Simulation summary

Formula, Theory, Remark, Bond dissociation energy at 0 K [eV]
gas-phase dissociation GeMe3(NSi2H6) → GeMe2(NSi2H6) + CH3, CCSD(T)//ωB97X-D3(BJ), not checked against measurements, 3.46